Task: estimate the DFT-PBEsol result for hexagonal TaNbCo₄ (P6̄m2, hexagonal) ((0001) biaxial strain, ε = +2%).
Answer: lattice parameter a 4.791 Å, length of lattice vector c 7.536 Å, calculated density 11.30 g/cm3, average nearest-neighbor distance 2.475 Å, shortest Ta–neighbor distance in the first coordination shell 2.721 Å and first-shell Ta bond distance (max.) 2.926 Å

Q: What does DFT-PBE give for CsCl-type IrAl (pressure: 4 GPa) (remark: doubtful)?
A: The electronic DOS in a window of about ±0.2 eV centered on the Fermi energy is 0.241 states/eV per atom.

Task: estimate the HSE06@PBE result for orthorhombic CsSrBr₃ (Pnma, orthorhombic).
Answer: calculated minimum vertical band gap 5.643 eV

Task: estimate the DFT-PBEsol result for rhombohedral Cd₂PCl (R3m, rhombohedral) ((0001) biaxial strain, ε = +0.8%).
Answer: out-of-plane strain normal to (0001) -0.669 %

Task: estimate the DFT-PBE result for tetragonal PbCaTi₂O₆ (P4/mmm, tetragonal) (pressure: 3 GPa).
Answer: lattice parameter a 3.902 Å, length of lattice vector c 7.815 Å, calculated density 6.127 g/cm3, average nearest-neighbor distance 2.100 Å, shortest O–neighbor distance in the first coordination shell 1.912 Å and first-shell O bond distance (max.) 1.995 Å

Task: estimate the PBE+D3(BJ) result for rhombohedral BiAsSeTe₂ (R3m, rhombohedral) (cell parameters taken from BiSbSeTe₂) (remark: doubtful: the gap is so narrow that the bands may be crossed or inverted).
Answer: calculated Eg 0.1 eV

Q: What does DFT-PBEsol give for trigonal AuBiTe₂ (P3m1, trigonal)?
A: The V/N is 35 Å^3/atom.

Q: What does rev-vdW-DF2 give for TiSi2C2Sn (P3m1)?
A: The electronic DOS in a window of about ±0.2 eV centered on the Fermi energy is 0.454 states/eV per atom, the DOS spin polarization near EF is 23.67 % and the maximum atom-resolved spin moment is 0.144 μB.